We ran r2SCAN meta-GGA on KBrF2 (R-3m) and found that its conduction-band effective mass is 1.08 mₑ.